Simulation summary

Calculations on trigonal YGaAl2N4 (P3m1, no. 156) (ε_[0001] = -2%, uniaxial) with GW (G₀W₀@PBE) yield a theoretical smallest direct gap of 3.602 eV.